Calculated properties

detailed balance with unit sticking on r²SCAN+rVV10//rev-vdW-DF2 gives Ir(211) with adsorbed H2O (remark: the same calculation in rev-vdW-DF2 missed its lab check on binding energies) a log10(k_d/s⁻¹) for desorption at 200 °C of 5.9, a log10(k_d/s⁻¹) for desorption at 300 °C of 7.4 and a log10(k_d/s⁻¹) for desorption at 400 °C of 8.4.
detailed balance with unit sticking on RPBE//rev-vdW-DF2 predicts that SiF2 adsorbed on Si-terminated Mo5Si3(110) (remark: the same calculation in rev-vdW-DF2 missed its lab check on binding energies) has a log10(k_d/s⁻¹) for desorption at 200 °C of -1.0, a log10(k_d/s⁻¹) for desorption at 300 °C of 2.1 and a log10(k_d/s⁻¹) for desorption at 400 °C of 4.2.
DFT-r2SCAN gives the point defect Si_Ga in IGZO (space group P2/m) (Ga and Zn ordered in rows, charge +1, atom: O with 1 Si at 1.64 Å and 2 Zn at 2.04 Å, 1.6 Å from the defect) a net Bader charge on O in the ground state of -1.51 e and a Bader charge difference Δq of O (defective minus pristine crystal) of -0.21 e.
transition-state theory on ωB97M-V//r²SCAN+rVV10 gives the reaction N-H* + SiH(NMe2)3 → N-Si(NMe2)3* + H2 (SiH(NMe2)3 = tris(dimethylamino)silane) on a-Si3N4 with 4.3 NH2/nm² and 4.3 NH/nm² (1.16 nm² cell, gas at 10 Pa) (remark: r2SCAN+rVV10 missed its lab check on sticking probabilities; its edge-sharing tetrahedra may be unusually reactive; one patch of a glass that a learned potential made; the adsorbed and transition states count from slightly different forms of the surface; the slab has a lower form; with estimated vibrations) a log10(r_net / s⁻¹) per site at 150 °C, competing reactions neglected of -14.9, a log10(r_net / s⁻¹) per site at 250 °C, competing reactions neglected of -12.5, a log10(r_net / s⁻¹) per site at 350 °C, competing reactions neglected of -10.9 and a log10(r_net / s⁻¹) per site at 450 °C, competing reactions neglected of -9.8.
B2GP-PLYP-D3(BJ)//ωB97X-D3(BJ) gives the gas-phase dissociation Ti(C5Me5) → Ti + C5Me5 (remark: not checked against measurements; a ground state's spin is unsure) a dissociation energy at 0 K of 3.32 eV.
r²SCAN+rVV10 gives rutile-type TiO2 ((110) film at -0.5% biaxial strain, space group Imma, the ideal rutile cell's axes a ≤ b) (remark: this method missed its lab check; its symmetry isn't settled; r2SCAN+rVV10 missed a lab check of how strain shifts anatase's soft mode; undoped rutile TiO2 comes out much too soft) a soft-mode frequency along the a axis of 104 cm⁻¹, a soft-mode frequency along the b axis of 104 cm⁻¹, a soft-mode frequency ω_s in the c direction of 91 cm⁻¹, a relative contribution of the soft mode to the lattice dielectric constant along a of 0.67, a fractional soft-mode contribution to ε_ion along b of 0.67 and a soft-mode share of the c-axis lattice permittivity of 0.22.
PW6B95-D3(BJ)//ωB97X-D3(BJ) gives the reactant complex of the gas-phase protolysis WO2Cl2 + N2H4 → WO2(NH2NH)Cl + HCl (singlet) (remark: not checked against measurements) an enthalpy change from the free reactants at 298 K of -92.8 kJ mol⁻¹.
DFT-r2SCAN predicts that an O atom (neighbours Zn at 2.05 Å (which has 5 O), Zn at 2.08 Å (4 O), In at 2.16 Å (5 O), In at 2.16 Å (5 O); 3.47 Å from the defect) at an O vacancy (charge +1; the missing O was bonded to 2 In and 2 Zn; nearest metals In at 1.8 Å, Zn at 1.8 Å, Zn at 2.4 Å, In at 2.4 Å and Zn at 3.7 Å) in amorphous In-Ga-Zn oxide (In:Ga:Zn = 2:1:3) (remark: not checked against measurements; a learned potential made the glass; it may ionize in a larger cell; this form is never the stable one in HSE06) has a ¹⁷O Fermi contact term of -41.4 MHz, a ¹⁷O hyperfine coupling A_xx (smallest-magnitude principal value) of -31.7 MHz, an intermediate-magnitude principal component of the oxygen-17 hyperfine interaction of -31.9 MHz and a ¹⁷O hyperfine coupling A_zz (largest-magnitude principal value) of -60.7 MHz.